Simulation summary

| crystal | space group | measured | functional | atomisation energy per atom calculated with diffusion QMC [eV/atom] |
|---|---|---|---|---|
| low-pressure magnesium boron nitride | - | - | diffusion Monte Carlo on cohesion (with LDA's fixed nodes) | 4.66 |
| NOBrF4 | I4cm | - | diffusion Monte Carlo on cohesion (with LDA's fixed nodes) | 2.31 |
| silicon dicarbodiimide | Pn-3m | - | diffusion Monte Carlo on cohesion (with LDA's fixed nodes) | 5.75 |
| SrCa3Mg4Si8O24 | P2 | - | diffusion Monte Carlo on cohesion (with LDA's fixed nodes) | 6.107 |
| Mg4TeS3 | Pm-3m | - | diffusion Monte Carlo on cohesion (with LDA's fixed nodes) | 3.59 |
| Sr4As2O | I4/mmm | - | diffusion Monte Carlo on cohesion (with LDA's fixed nodes) | 4.01 |
| TeSe2 | C2 | - | diffusion Monte Carlo on cohesion (with LDA's fixed nodes) | 2.382 |
| Na2SrS2O8 | R-3m | - | diffusion Monte Carlo on cohesion (with LDA's fixed nodes) | 4.60 |
| LiSr4B3N6 | Im-3m | - | diffusion Monte Carlo on cohesion (with LDA's fixed nodes) | 5.20 |
| AlCaSiH | P3m1 | - | diffusion Monte Carlo on cohesion (with LDA's fixed nodes) | 3.53 |
| BeCaSbH | P3m1 | - | diffusion Monte Carlo on cohesion (with LDA's fixed nodes) | 3.16 |
| aluminum arsenite | R-3 | - | diffusion Monte Carlo on cohesion (with LDA's fixed nodes) | 5.30 |
| (CH6N3)(N3O4) | P-1 | - | diffusion Monte Carlo on cohesion (with LDA's fixed nodes) | 3.80 |
| C6H14N4 | C2/c | - | diffusion Monte Carlo on cohesion (with LDA's fixed nodes) | 4.13 |
| ZrSeS | P2_1/m | - | diffusion Monte Carlo on cohesion (with LDA's fixed nodes) | 5.51 |
| Mg2SrN2 | P-3m1 | - | diffusion Monte Carlo on cohesion (with LDA's fixed nodes) | 3.72 |
| SrLi4P2 | R-3m | - | diffusion Monte Carlo on cohesion (with LDA's fixed nodes) | 3.08 |
| Si3As4 | P-43m | - | diffusion Monte Carlo on cohesion (with LDA's fixed nodes) | 3.66 |
| cubic antimony trioxide | - | Sb2O3 (phase not stated): cohesive energy = 4.14 eV per atom (heats of formation) | diffusion Monte Carlo on cohesion (with LDA's fixed nodes) | 4.14 |
| cesium metaborate | R-3c | - | diffusion Monte Carlo on cohesion (with LDA's fixed nodes) | 5.53 |
| vacancy-ordered double perovskite cesium tellurium bromide | - | - | diffusion Monte Carlo on cohesion (with LDA's fixed nodes) | 2.56 |
| barium thiocyanate | C2/c | - | diffusion Monte Carlo on cohesion (with LDA's fixed nodes) | 5.21 |
| yttrium(III) selenide | Fddd | - | diffusion Monte Carlo on cohesion (with LDA's fixed nodes) | 5.53 |
| NaN3 | R-3m | - | diffusion Monte Carlo on cohesion (with LDA's fixed nodes) | 3.87 |